SrAgAsO4 in Cmcm was studied in r²SCAN+D3(BJ), where its mean electron effective mass equals 0.37 electron masses. Ta5Zr in Cmmm was studied in DFT-HSE06 (remark: without LO-TO splitting), where its highest zone-center phonon frequency equals 176 cm⁻¹. TlAsS2 in R3m was studied in DFT-PBEsol, where its formation energy equals -0.2 eV per atom. lutetium oxyselenide in P-3m1, trigonal was studied in r²SCAN+rVV10, where its formation energy equals -3.4 eV per atom. Within DFT-HSE06, TiAgKF6 in P312, trigonal is found to have a formation energy of -3.0 eV per atom. Co5IrTi2 in Amm2, orthorhombic was studied in rMS-RPBEl, where its calculated band gap equals 0.0 eV. Within DFT-r2SCAN, Ba2GaAl7 in P-4m2 (remark: doubtful) is found to have a density of states within about 0.2 eV of the Fermi level of 0.191 states/eV per atom. Within DD-PBE0, InAlBP3 in Cm (+1.2% uniaxial strain along [010]) is found to have a calculated smallest direct gap of 1.231 eV. Within HSE12s, AlB3N3As in Pm, monoclinic is found to have a calculated band gap of 0.0 eV. Within DFT-r2SCAN, Pt2Mo-type MoNi2 in Immm is found to have a lattice constant a of 2.596 Å, a lattice constant b of 3.635 Å, a lattice constant c of 7.638 Å, a density of 9.829 g/cm³, a mean distance to the nearest neighbour of 2.524 Å and a shortest distance from Mo to its first shell of neighbours of 2.524 Å. Within LAK, Hf2GeAs3 in P-4m2 is found to have a volume of 19 Å³ per atom. Within DFT-PBEsol, AuLiPd6Pt4 in I4/mmm, tetragonal is found to have a volume of 15 Å³ per atom.